Calculated properties

With r2SCAN+rVV10, we obtain for a neutral Co interstitial in Zr6CoAs2 (space group P31m) (27-atom cell, from the pure elements) a ΔE_f of 1.63 eV.
Calculations on tetragonal Ag3SiTe4 (space group I-42m) with GGA-PBEsol yield a frequency of the lowest Γ-point optical mode (negative values denote imaginary frequencies) of 31.78 1/cm.